First-principles data

DFT-r2SCAN gives Li3AgZn2Ge2O8 [P-4] a density ρ of 4.76 g/cc, a formation energy with respect to competing phases of 41 meV per atom and an E_coh of 4.32 eV per atom.
DFT-r2SCAN predicts that kyawthuite (BiO4Sb) [C2/c, No. 15] has a density ρ of 8.30 g/cc, a formation energy with respect to competing phases of -72 meV per atom and an E_coh of 4.18 eV per atom.
r2SCAN+rVV10 predicts that Ge2O6Si [P4_2/mnm, No. 136] has a density ρ of 5.69 g/cc and an E_coh of 5.58 eV per atom.
DFT-r2SCAN predicts that ordered Mg0.3Zn0.7F2 [P2/m, No. 10] has a density ρ of 4.45 g/cc, a formation energy with respect to competing phases of 1 meV per atom and an E_coh of 4.06 eV per atom.
DFT-r2SCAN gives Ag3O4Ta [P4_122, No. 91] a density ρ of 8.39 g/cc, a formation energy with respect to competing phases of 50 meV per atom and an E_coh of 4.89 eV per atom.
As measured, O2Te (P41212) has a density of 5.9 g/cm³ and a cohesive energy of 3.57 eV per atom (heats of formation). r2SCAN+rVV10 predicts that O2Te [P2_1/c, No. 14] has a density ρ of 5.93 g/cc, a formation energy with respect to competing phases of 29 meV per atom and an E_coh of 3.83 eV per atom.
DFT-r2SCAN predicts that C3Nb2Y [P6_3/mmc, No. 194] has a density ρ of 6.73 g/cc, a formation energy with respect to competing phases of 136 meV per atom, an E_coh of 7.12 eV per atom and a DOS(EF) of 0.29 per eV per atom.
DFT-r2SCAN predicts that O3SnTa [Fd-3m, No. 227] has a density ρ of 7.85 g/cc, a formation energy with respect to competing phases of 160 meV per atom, an E_coh of 6.26 eV per atom and a DOS(EF) of 0.16 per eV per atom.